DFT results

HSE06 run on Cu2HgTeI2 (P31) finished: calculated lowest direct bandgap = 1.83 eV
r²SCAN run on VFe3B4 (Pmm2) finished: total magnetic moment per atom = 0.78 μB/atom